Task: estimate the r²SCAN0 result for Ba2GeO4 (space group I4/mmm).
Answer: calculated minimum vertical gap between the valence and conduction bands 5.96 eV, density ρ 6.70 g cm⁻³ and energy relative to competing phases 161 meV atom⁻¹
In the lab, Ba2GeO4 (orthorhombic, Pnma) shows a density of 5.71 g/cm³.

Q: What does r2SCAN meta-GGA give for Pt8In2As (space group P4/mmm)?
A: The V/N is 16.3 Å³/atom.

Task: estimate the r²SCAN+rVV10 result for Ca5In2As6 (space group Pbam).
Answer: density ρ 4.49 g cm⁻³, energy relative to competing phases -3 meV atom⁻¹ and E_coh 3.79 eV per atom

Q: What does Boltzmann equation in r²SCAN+rVV10 give for chalcopyrite MgSnP2?
A: The fraction of the phonon thermal conductivity carried by interband tunneling at 300 K (r2SCAN BTE) is 1.00 %, the max-to-min anisotropy ratio of the phonon thermal conductivity at 300 K from r²SCAN BTE calculations is 1.13, the κ_lat along the lowest-conductivity axis (T = 300 K, BTE, r²SCAN) is 17.92 W/(m K), the average relative linewidth ⟨Γ/ω⟩ at 300 K from the r2SCAN phonon Boltzmann equation is 0.80 % and the direction-averaged lattice thermal conductivity κ_L at 300 K from dispersion-corrected r2SCAN is 18.7 W/(m K).